Calculations on H2Sb2TiO6 (space group P-3m1) (on the lattice of H2Sb2ZrO6) with PBE+D3(BJ) yield an electron effective mass m* of 0.57 mₑ.